U2Os3Si5 (space group C2/c)
functional: r2SCAN
plasma frequency: 1.00 eV
rms Fermi velocity: 1.13 ×10⁵ m/s
resistivity times mean free path: 61.6 ×10⁻¹⁶ Ω m²
lowest plasma frequency: 0.79 eV
highest plasma frequency: 1.21 eV
resistivity times mean free path along best axis: 43.1 ×10⁻¹⁶ Ω m²

Zr2Co2Si (space group #15)
functional: r2SCAN
plasma frequency: 2.68 eV
rms Fermi velocity: 2.11 ×10⁵ m/s
resistivity times mean free path: 16.0 ×10⁻¹⁶ Ω m²
lowest plasma frequency: 2.17 eV
highest plasma frequency: 3.16 eV
resistivity times mean free path along best axis: 11.7 ×10⁻¹⁶ Ω m²

Ca3Pd4Sn7 (space group #12)
functional: r2SCAN
plasma frequency: 3.87 eV
rms Fermi velocity: 5.62 ×10⁵ m/s
resistivity times mean free path: 19.6 ×10⁻¹⁶ Ω m²
lowest plasma frequency: 3.33 eV
highest plasma frequency: 4.48 eV
resistivity times mean free path along best axis: 14.8 ×10⁻¹⁶ Ω m²

Mg8GaSn2 (space group #12)
functional: r2SCAN
plasma frequency: 5.63 eV
rms Fermi velocity: 8.88 ×10⁵ m/s
resistivity times mean free path: 14.5 ×10⁻¹⁶ Ω m²
lowest plasma frequency: 5.21 eV
highest plasma frequency: 6.01 eV
resistivity times mean free path along best axis: 13.2 ×10⁻¹⁶ Ω m²

L12 La3In
functional: r2SCAN
plasma frequency: 3.48 eV
rms Fermi velocity: 3.64 ×10⁵ m/s
resistivity times mean free path: 15.9 ×10⁻¹⁶ Ω m²
spin polarisation of current: 7 %

Mg5Pd2AuIn2 (space group #127)
functional: r2SCAN
plasma frequency: 5.93 eV
rms Fermi velocity: 9.01 ×10⁵ m/s
resistivity times mean free path: 13.6 ×10⁻¹⁶ Ω m²
lowest plasma frequency: 5.90 eV
highest plasma frequency: 5.99 eV
resistivity times mean free path along best axis: 12.8 ×10⁻¹⁶ Ω m²

Mg2Ag5In (space group #55)
functional: r2SCAN
plasma frequency: 7.23 eV
rms Fermi velocity: 11.9 ×10⁵ m/s
resistivity times mean free path: 11.6 ×10⁻¹⁶ Ω m²
lowest plasma frequency: 7.11 eV
highest plasma frequency: 7.45 eV
resistivity times mean free path along best axis: 10.9 ×10⁻¹⁶ Ω m²

Hf6AuSb2 (space group #189)
functional: r2SCAN
plasma frequency: 3.19 eV
rms Fermi velocity: 3.86 ×10⁵ m/s
resistivity times mean free path: 19.2 ×10⁻¹⁶ Ω m²
lowest plasma frequency: 1.54 eV
highest plasma frequency: 5.07 eV
resistivity times mean free path along best axis: 7.73 ×10⁻¹⁶ Ω m²

FeIn2TeO8 (space group Cmmm)
functional: r²SCAN+U
plasma frequency: 0.99 eV
rms Fermi velocity: 2.06 ×10⁵ m/s
resistivity times mean free path: 135 ×10⁻¹⁶ Ω m²
lowest plasma frequency: 0.34 eV
highest plasma frequency: 1.56 eV
resistivity times mean free path along best axis: 69.6 ×10⁻¹⁶ Ω m²

Nb6InSb (space group #200)
functional: r2SCAN
plasma frequency: 3.36 eV
rms Fermi velocity: 2.54 ×10⁵ m/s
resistivity times mean free path: 12.6 ×10⁻¹⁶ Ω m²
spin polarisation of current: -3 %

CuZn3Ga (space group #63)
functional: r2SCAN
plasma frequency: 7.09 eV
rms Fermi velocity: 11.6 ×10⁵ m/s
resistivity times mean free path: 12.1 ×10⁻¹⁶ Ω m²
lowest plasma frequency: 5.82 eV
highest plasma frequency: 7.66 eV
resistivity times mean free path along best axis: 10.5 ×10⁻¹⁶ Ω m²

Sc4InC2S (space group #187)
functional: r2SCAN
plasma frequency: 3.12 eV
rms Fermi velocity: 5.88 ×10⁵ m/s
resistivity times mean free path: 42.1 ×10⁻¹⁶ Ω m²
lowest plasma frequency: 0.17 eV
highest plasma frequency: 3.82 eV
resistivity times mean free path along best axis: 28.1 ×10⁻¹⁶ Ω m²

Y5Cu2Sb (space group I4/mcm)
functional: r2SCAN
plasma frequency: 2.15 eV
rms Fermi velocity: 2.21 ×10⁵ m/s
resistivity times mean free path: 25.4 ×10⁻¹⁶ Ω m²
lowest plasma frequency: 2.01 eV
highest plasma frequency: 2.40 eV
resistivity times mean free path along best axis: 21.6 ×10⁻¹⁶ Ω m²

Fe4RhIr (space group #12)
functional: r2SCAN
plasma frequency: 5.58 eV
rms Fermi velocity: 5.47 ×10⁵ m/s
resistivity times mean free path: 10.7 ×10⁻¹⁶ Ω m²
lowest plasma frequency: 5.25 eV
highest plasma frequency: 5.84 eV
resistivity times mean free path along best axis: 9.51 ×10⁻¹⁶ Ω m²

Cr2FeIr3 (space group #65)
functional: r2SCAN
plasma frequency: 4.03 eV
rms Fermi velocity: 3.62 ×10⁵ m/s
resistivity times mean free path: 11.7 ×10⁻¹⁶ Ω m²
lowest plasma frequency: 3.17 eV
highest plasma frequency: 4.72 eV
resistivity times mean free path along best axis: 8.70 ×10⁻¹⁶ Ω m²

Hf4Ir3Cu (space group #139)
functional: r2SCAN
plasma frequency: 3.91 eV
rms Fermi velocity: 4.36 ×10⁵ m/s
resistivity times mean free path: 14.9 ×10⁻¹⁶ Ω m²
lowest plasma frequency: 3.72 eV
highest plasma frequency: 4.00 eV
resistivity times mean free path along best axis: 14.1 ×10⁻¹⁶ Ω m²

L21 ScNi2Ga
functional: r2SCAN
plasma frequency: 5.39 eV
rms Fermi velocity: 5.09 ×10⁵ m/s
resistivity times mean free path: 8.79 ×10⁻¹⁶ Ω m²

La4Ru2In5 (space group P2/m)
functional: r2SCAN
plasma frequency: 3.16 eV
rms Fermi velocity: 3.90 ×10⁵ m/s
resistivity times mean free path: 21.0 ×10⁻¹⁶ Ω m²
lowest plasma frequency: 2.64 eV
highest plasma frequency: 3.81 eV
resistivity times mean free path along best axis: 15.7 ×10⁻¹⁶ Ω m²

La2Au4Ge3Sb (space group #115)
functional: r2SCAN
plasma frequency: 3.45 eV
rms Fermi velocity: 4.74 ×10⁵ m/s
resistivity times mean free path: 21.5 ×10⁻¹⁶ Ω m²
lowest plasma frequency: 2.75 eV
highest plasma frequency: 3.75 eV
resistivity times mean free path along best axis: 18.3 ×10⁻¹⁶ Ω m²

Sr2Ir2Zn (space group #71)
functional: r2SCAN
plasma frequency: 4.02 eV
rms Fermi velocity: 5.59 ×10⁵ m/s
resistivity times mean free path: 18.2 ×10⁻¹⁶ Ω m²
lowest plasma frequency: 2.38 eV
highest plasma frequency: 5.28 eV
resistivity times mean free path along best axis: 11.7 ×10⁻¹⁶ Ω m²

La3CoIn (space group #1)
functional: r2SCAN
plasma frequency: 1.64 eV
rms Fermi velocity: 1.94 ×10⁵ m/s
resistivity times mean free path: 37.9 ×10⁻¹⁶ Ω m²
lowest plasma frequency: 1.41 eV
highest plasma frequency: 1.87 eV
resistivity times mean free path along best axis: 30.6 ×10⁻¹⁶ Ω m²

BaNi2Si2 (space group #63)
functional: r2SCAN
plasma frequency: 3.22 eV
rms Fermi velocity: 5.02 ×10⁵ m/s
resistivity times mean free path: 24.7 ×10⁻¹⁶ Ω m²
lowest plasma frequency: 2.88 eV
highest plasma frequency: 3.40 eV
resistivity times mean free path along best axis: 23.1 ×10⁻¹⁶ Ω m²

Eu4Cd2TlPb (space group #123)
functional: r2SCAN
plasma frequency: 2.23 eV
rms Fermi velocity: 3.14 ×10⁵ m/s
resistivity times mean free path: 36.3 ×10⁻¹⁶ Ω m²
lowest plasma frequency: 2.17 eV
highest plasma frequency: 2.35 eV
resistivity times mean free path along best axis: 35.6 ×10⁻¹⁶ Ω m²

La2PdSn3 (space group #8)
functional: r2SCAN
plasma frequency: 1.86 eV
rms Fermi velocity: 2.67 ×10⁵ m/s
resistivity times mean free path: 40.4 ×10⁻¹⁶ Ω m²
lowest plasma frequency: 1.65 eV
highest plasma frequency: 2.07 eV
resistivity times mean free path along best axis: 33.6 ×10⁻¹⁶ Ω m²